According to HSE06 hybrid DFT, Sr3SSe2 (#164) has an atomic volume of 29.7 Å3/atom.